Computed values

Q: What does r²SCAN+rVV10 give for an m-HfO2 (110) slab in vacuum (P21/c, 8 cation layers) (each surface carrying 3 added HCl per 38 Å²) (remark: not checked against measurements; some molecules are loosely bound and turn easily; sensitive to the arrangement of H)?
A: The average cation Bader charge in cation layer 7 (counted from the surface with the higher vacuum level) is 2.64 e and the average cation Bader charge in cation layer 8 (counted from the surface with the higher vacuum level) is 2.58 e.